| formula | case | method | remark | R(H-N) in the transition-state geometry, new bond [Å] | R(Hf-O) in the transition-state geometry, new bond [Å] | d(O–H) at the TS (bond cleaved) [Å] | d(Ga–N) at the TS (bond cleaved) [Å] | d(Hf–N) at the TS (bond cleaved) [Å] | lower bound on the TS imaginary frequency [cm^-1] |
|---|---|---|---|---|---|---|---|---|---|
| amorphous InGaZnO₄ surface bearing 6.9 OH groups per nm² | reaction O-Hf(C5H5)(NMe2)2* + H2O → O-Hf(C5H5)(NMe2)(OH)* + HNMe2 (co-reactant's ligand exchange; following O-H* + HfCp(NMe2)3 → O-Hf(C5H5)(NMe2)2* + HNMe2; the grafted Hf is bonded to two O of the surface), surface supercell of 1.16 nm² | r2SCAN+rVV10 | one patch of a glass that a learned potential made; the saddle may be that of another motion | 2.49 | 2.32 | 0.97 | 1.90 | 3.54 | 218 |